Calculated properties

We ran the filling of voids (a learned potential's choice of filling) on yttrium niobate (space group No. 13) (element: Li) and found that its moles of Li atoms taken up per mole of host formula units is 1.

We ran the filling of voids (the only filling that fitted) on niobium monoxide (space group No. 221) (element: Li) and found that its moles of Li atoms taken up per mole of host formula units is 0.33.